GaMgCa₄ (No. 15) by r2SCAN -> bulk resistivity times mean free path along the axis where the product is largest 35.6 ×10⁻¹⁶ Ω m²
SnNi₂U₂ (No. 127) by r2SCAN -> bulk resistivity times mean free path along the axis where the product is largest 31.7 ×10⁻¹⁶ Ω m²
SrLa2Au6 (P6/mmm) by r2SCAN -> bulk resistivity times mean free path along the axis where the product is largest 20.2 ×10⁻¹⁶ Ω m²
FeCr₃ (No. 10) by r2SCAN -> bulk resistivity times mean free path along the axis where the product is largest 138 ×10⁻¹⁶ Ω m²
Sn₂AgMg₈ (No. 12) by r2SCAN -> bulk resistivity times mean free path along the axis where the product is largest 20.2 ×10⁻¹⁶ Ω m²
Sr2MgPt3Zn4 (P-4m2) by r2SCAN -> bulk resistivity times mean free path along the axis where the product is largest 20.3 ×10⁻¹⁶ Ω m²
Ti₂ZrGe (No. 63) by r2SCAN -> bulk resistivity times mean free path along the axis where the product is largest 31.2 ×10⁻¹⁶ Ω m²
InPt₈Pd₂ (No. 12) by r2SCAN -> bulk resistivity times mean free path along the axis where the product is largest 14.1 ×10⁻¹⁶ Ω m²
ordered Hf₀.₅Zr₀.₅PdCuGa (No. 115) by r2SCAN -> bulk resistivity times mean free path along the axis where the product is largest 17.4 ×10⁻¹⁶ Ω m²
La2Ni2GaAl (Pm) by r2SCAN -> bulk resistivity times mean free path along the axis where the product is largest 27.7 ×10⁻¹⁶ Ω m²
ordered NiGe₀.₅Si₀.₅ (No. 31) by r2SCAN -> bulk resistivity times mean free path along the axis where the product is largest 15.3 ×10⁻¹⁶ Ω m²
Sn₂AgLa₅ (No. 139) by r2SCAN -> bulk resistivity times mean free path along the axis where the product is largest 24.0 ×10⁻¹⁶ Ω m²
Rh₃Ni₂V₃ (No. 47) by r2SCAN -> bulk resistivity times mean free path along the axis where the product is largest 21.3 ×10⁻¹⁶ Ω m²
Zn₃AuAg₄Ba₂ (No. 115) by r2SCAN -> bulk resistivity times mean free path along the axis where the product is largest 20.8 ×10⁻¹⁶ Ω m²
NbPd6Sb (P4/mmm) by r2SCAN -> bulk resistivity times mean free path along the axis where the product is largest 17.0 ×10⁻¹⁶ Ω m²
Mn₂TaTi (No. 123) by r2SCAN -> bulk resistivity times mean free path along the axis where the product is largest 10.2 ×10⁻¹⁶ Ω m², degree of transport spin polarisation -25 %
Rh₂GeSb (No. 11) by r2SCAN -> bulk resistivity times mean free path along the axis where the product is largest 58.7 ×10⁻¹⁶ Ω m²
InAgMg₂ (No. 25) by r2SCAN -> bulk resistivity times mean free path along the axis where the product is largest 15.2 ×10⁻¹⁶ Ω m²
Rh₅RuTi₆ (No. 71) by r2SCAN -> bulk resistivity times mean free path along the axis where the product is largest 14.6 ×10⁻¹⁶ Ω m²
Ti₂Hf (No. 191) by r2SCAN -> bulk resistivity times mean free path along the axis where the product is largest 24.0 ×10⁻¹⁶ Ω m²
InNiTm (No. 189) by r2SCAN -> bulk resistivity times mean free path along the axis where the product is largest 20.3 ×10⁻¹⁶ Ω m²
Ga₃Mo₄Y₂C₃ (No. 15) by r2SCAN -> bulk resistivity times mean free path along the axis where the product is largest 35.2 ×10⁻¹⁶ Ω m²
Sn₄Au₂Pt (No. 12) by r2SCAN -> bulk resistivity times mean free path along the axis where the product is largest 17.0 ×10⁻¹⁶ Ω m²
SnIn₃Cu (No. 12) by r2SCAN -> bulk resistivity times mean free path along the axis where the product is largest 14.2 ×10⁻¹⁶ Ω m²
Au₂IrMg₄ (No. 166) by r2SCAN -> bulk resistivity times mean free path along the axis where the product is largest 16.4 ×10⁻¹⁶ Ω m²
Cu₂AgTeSe₄ (No. 121) by r2SCAN+rVV10 -> bulk resistivity times mean free path along the axis where the product is largest 33.1 ×10⁻¹⁶ Ω m²
ordered Hf₂Te₂.₅S₀.₅ (No. 12) by r2SCAN+rVV10 -> bulk resistivity times mean free path along the axis where the product is largest 311 ×10⁻¹⁶ Ω m²
Au₁₄MgGe (No. 38) by r2SCAN -> bulk resistivity times mean free path along the axis where the product is largest 14.7 ×10⁻¹⁶ Ω m²
Au₂EuCl₈ (No. 97) by r2SCAN+rVV10 -> bulk resistivity times mean free path along the axis where the product is largest 147 ×10⁻¹⁶ Ω m²
Ti₂NpNa₃S₆ (No. 12) by r2SCAN -> bulk resistivity times mean free path along the axis where the product is largest 667 ×10⁻¹⁶ Ω m², degree of transport spin polarisation 100 %
Mo₆W₅Nb (No. 71) by r2SCAN -> bulk resistivity times mean free path along the axis where the product is largest 10.5 ×10⁻¹⁶ Ω m²
Al₂Ag₄Y (No. 139) by r2SCAN -> bulk resistivity times mean free path along the axis where the product is largest 16.7 ×10⁻¹⁶ Ω m²